fragmentation of a free LiH molecule into atomic lithium and the H⁻ anion upon electron capture | CCSD(T)//ωB97X-D3(BJ) (remark: not checked against measurements) | thermochemical onset at 0 K: 1.67 eV
gas-phase electron-impact dissociative ionization e + SiOCl(OH) → SiO(OH)⁺ + Cl + 2e | PBE0-D3(BJ)//ωB97X-D3(BJ) (remark: not checked against measurements) | thermochemical onset at 0 K: 13.69 eV
dissociative electron ionisation of an isolated WCl(OH) molecule into WCl⁺, neutral OH and 2 outgoing electrons | CCSD(T)//ωB97X-D3(BJ) (remark: not checked against measurements; a ground state's spin is unsure) | thermochemical onset at 0 K: 13.02 eV
reaction C$_2$F$_5$I(g) + e⁻ → CF$_3$CFI⁻(g) + F(g), parent molecule: pentafluoroiodoethane | B2GP-PLYP-D3(BJ)//ωB97X-D3(BJ) (remark: not checked against measurements) | thermochemical onset at 0 K: 2.58 eV